Computed values

1. IrSi (iridium monosilicide) (space group #14): r²SCAN second-order elastic constant C11 293 GPa, second-order elastic constant C12 207 GPa, second-order elastic constant C13 137 GPa, second-order elastic constant C22 484 GPa, second-order elastic constant C23 189 GPa, second-order elastic constant C33 285 GPa
2. C₈H₁₃ClN₄O₃ (space group #5): r2SCAN+rVV10 nitrogen 2p occupation number per atom 3.7, band center ε_2p − E_VBM of occupied N states -6.15 eV, chlorine 3p occupation number per atom 5.7, band center ε_3p − E_VBM of occupied Cl states -0.87 eV
3. Ba2 Cu2 F7 (space group #2): r2SCAN+U formation energy -2.94 eV atom⁻¹
4. YNbSi (space group I4/mmm): r²SCAN formation energy -0.68 eV atom⁻¹
5. Ag2 Br7 K3 (space group #139): r2SCAN+rVV10 Drude plasma frequency 2.42 eV, rms band velocity at the Fermi level 6.35 ×10⁵ m/s, product of resistivity and mean free path 53.6 ×10⁻¹⁶ Ω m², min. plasma freq. 0.31 eV, largest principal plasma frequency 2.96 eV, resistivity × MFP along the best axis 35.9 ×10⁻¹⁶ Ω m²
6. Ga1 Ge2 Nd1 O7 (space group #14): r²SCAN second-order elastic constant C11 193 GPa, second-order elastic constant C12 87.2 GPa, second-order elastic constant C13 103 GPa, second-order elastic constant C22 298 GPa, second-order elastic constant C23 113 GPa, second-order elastic constant C33 239 GPa
7. Cs1 S1 Se2 Ti1 (space group #2): r2SCAN+rVV10 shifted to the HSE06 gap n(589 nm, E nearly ⊥ ac) 2.46, RI at 589 nm (5° from the c axis) 2.97, refractive index at 589 nm for light polarized at 25° to a 4.79
8. Ag2 Cl8 Na1 Se1 (space group #10): HSE theoretical energy band gap 0.45 eV
9. TlHPO3 (space group P21/c): r²SCAN formation energy relative to the convex hull 39 meV per atom, crystal binding energy relative to isolated atoms 4.35 eV atom⁻¹, mass density 5.15 g/cm^3, formation energy E_f calculated with spin–orbit coupling (SOC) -1.598 eV atom⁻¹
10. Sc4Pd2Pt3 (space group C2/m): r²SCAN Vzz(Pd) -8.26 ×10²¹ V/m², (Vxx − Vyy)/Vzz at the Pd site 0.73, Pd quadrupolar coupling magnitude 132 MHz, frequency of the uppermost Pd NQR line 36.5 MHz
11. Ba8Sc (space group I4/mmm): r²SCAN barium 5p occupation number per atom 6.0, occupied Ba 5p band centre relative to EF -14.58 eV, scandium 3d occupation number per atom 1.6, occupied Sc 3d band centre relative to EF -0.60 eV
12. Rb2Cu3F8 (space group C2/m): r2SCAN+U Vzz(Rb) -7.38 ×10²¹ V/m², (Vxx − Vyy)/Vzz at the Rb site 0.65, Rb quadrupolar coupling magnitude 23.8 MHz, frequency of the uppermost Rb NQR line 12.7 MHz